Computed values

We ran DFT-PBEsol on bismuth on the antimony site (Bi(Sb)) in YbCuSb in Cmc2₁ (1 of 8 replaced) and found that its lattice constant a is 4.473 angstrom, its b is 7.749 angstrom, its c is 7.225 angstrom, its average distance from the impurity site to the 3 nearest atoms is 2.706 angstrom and its relative change in mean atomic volume is 0.866 %.
We ran DFT-PBEsol on a (101) surface slab of TaAs₂ (ca. 10 Å thick, outermost arsenic exchanged for phosphorus) and found that its mean distance to the closest neighbouring atom is 2.609 angstrom, its distance between the outermost atomic planes is 8.297 angstrom and its distance from a substituent to the closest unsubstituted atom of the slab is 2.547 angstrom.
When a (10-10)-oriented surface of Ta₂Ni₃Ge in P6₃/mmc (12.6 Å thick) is calculated with DFT (r2SCAN), the mean density of states in a window of roughly ±0.2 eV centred on E_F is 1.339 states/eV per atom.
We ran DFT-PBEsol on a neutral Ni interstitial in TiMoNi4Si9 in Cm (45-atom cell) and found that its mean density of states in a window of roughly ±0.4 eV centred on E_F is 0.378 states/eV per atom.